According to r2SCAN+rVV10, a free-standing (-111) slab of monoclinic (P21/c) Hf0.5Zr0.5O2 with 6 cation layers (Hf and Zr in alternate planes, bare, doped with 1 Sr for Hf and 1 O vacancy per 44 Å² cell, dopants in the middle layers) (remark: not checked against measurements) has a solution energy (taking up rock-salt SrO and giving off monoclinic HfO2) of 1.673 eV per Sr and a magnitude of the change on doping in the vacuum-level step of 0.10 eV.